Computed values

When tetragonal ordered GaP0.5Sb0.5 (space group I-42d) is calculated with PBEsol, the lowest optical phonon at the zone centre (negative if imaginary) is 66.36 cm⁻¹, the mean lattice thermal conductivity at 300 K is 20.84 W/(m K), the lattice thermal conductivity across the c axis at 300 K is 21.58 W/(m K), the lattice thermal conductivity along the c axis at 300 K is 19.34 W/(m K) and the mean lattice thermal conductivity at 300 K with a single isotope of each element is 21.55 W/(m K).